SrCo2C2 [I4/mmm, no. 139], manganese at the cobalt position, on 1 of 10 sublattice sites / mBEEF (remark: doubtful: it includes the strain energy of another functional's geometry) / substitution energy 0.1 eV
Na2PdS2 [Cmc2_1, no. 36], lead at the sodium position (7-fold site), on 1 of 12 sublattice sites / HSE06 (remark: doubtful: it includes the strain energy of another functional's geometry) / substitution energy 2.4 eV
Sc6AlN7 [R-3, no. 148], carbon at the nitrogen position (next to 6 Sc), on 1 of 14 sublattice sites / GGA-PBEsol / substitution energy 4.1 eV
hexagonal yttrium disilicide, magnesium at the silicon position, on 1 of 16 sublattice sites / r2SCAN+SOC / substitution energy 0.0 eV